Simulation summary

compound	symmetry	case	functional	remark	result
NiHf	P31m	-	DFT-PBEsol	-	volume 15 A^3/atom
InHOSe	P21/m	-	DFT-r2SCAN	-	formation energy from the elements -1.1 eV atom⁻¹
Cr7 Ge1	Pm-3	-	r2SCAN+rVV10	-	volume 12 A^3/atom
As2 Ge1 Mg1	I-42d	-	DFT-HSE06	-	energy at which optical absorption first reaches 10 per micrometre 2.275 eV; 589 nm reflectivity 34.97 %; refractive index at a wavelength of 589 nm 3.883; imaginary part of the refractive index at 589 nm 0.199; refractive index at a wavelength of 193 nm 1.626; imaginary part of the refractive index at 193 nm 2.382
Ba2 S2 Te2 Zr1	I4/mmm	+1.5% uniaxial strain along [001]	DFT-PBEsol	-	E_strain 1.511 meV per atom; axial stress under uniaxial loading (tensile positive) 1.075 GPa
Ge2 Pb1 Si1	Amm2	+1.6% uniaxial strain along [100]	DFT-r2SCAN	-	computed band gap 0.0 eV
Cr2 Fe3 Ni4	C2/m	-	DFT-PBEsol	doubtful	magnetic moment per atom 0.5 μ_B/atom
Cu7 Ni5	Cmmm	-	EAM (force field)	without LO-TO splitting	maximum zone-center phonon frequency (no LO-TO splitting) 298 1/cm
Bi4 Cd3 Cu4 Ge1	P-43m	-	DFT (LDA)	-	formation energy from the elements 0.2 eV atom⁻¹
Ge1 Li2 S4 Zn1	Ama2	-	PBEsol+D3	doubtful: it includes the strain energy of another functional's geometry	ΔE relative to the I-4 configuration 17.51 meV per atom
thortveitite-type Y2Si2O7	-	-	DFT-r2SCAN	-	θD from the mean sound velocity 559.7 K
Au1 F6 K1 Na1 Rb1	F-43m	-	DFT (LDA)	-	computed band gap 0.0 eV